Calculated properties

Crystal & Symmetry & Theory & Modulus of rigidity (G) [GPa] & E-modulus [GPa] \\
\hline
Li7B8C8 & P-3m1 & r²SCAN & 102 & 248 \\